Calculated properties

amorphous HfO2 with 6.7 OH per nm², reaction O-H* + HfCl4 → O-HfCl3* + HCl at a full inhibitor layer of ethanol (bound by EtOH + OH* → C2H5O* + H2O; 5.9 per nm²), 1.19 nm² cell / optB88-vdW//r²SCAN+rVV10 (remark: not checked against measurements; one patch of a glass that a learned potential made) / apparent activation energy relative to the separated reactants 0.87 eV / activation energy from the adsorbed state 1.60 eV / E$_{TS}$(inhibited) − E$_{TS}$(uninhibited), each at its best site 2.36 eV / reaction energy with the products still adsorbed, referenced to the separated reactants -0.50 eV / reaction energy from the separated reactants to the separated products 0.17 eV